one Pt atom filling a monovacancy 2.4 Å beneath the Al(111) surface by rev-vdW-DF2 (remark: this method missed its lab check on pure metals; reference state: run without spin, though it may be magnetic) -> segregation energy relative to the equivalent site 4.7 Å below the surface (negative if this site is favored) 0.05 eV
titanium nitride in Fm-3m, Mn on Ti's site at the top of the slip by 1/2[1-10] on (110) by RPBE on r2SCAN geometries (remark: not checked against measurements) -> E_seg at the site nearest the fault plane, negative for binding -0.609 eV
Ru in P63/mmc, Se on Ru's site at the I2 stacking fault on (0001) by RPBE on r2SCAN geometries (remark: not checked against measurements; the reference site may not be converged) -> E_seg at the site nearest the fault plane, negative for binding -0.688 eV
copper in Fm-3m, Os on Cu's site at the extrinsic stacking fault on (111) by RPBE on r2SCAN geometries (remark: not checked against measurements) -> E_seg at the site nearest the fault plane, negative for binding 0.035 eV, ΔE_seg (most favorable site near the fault, negative = segregation favored) 0.013 eV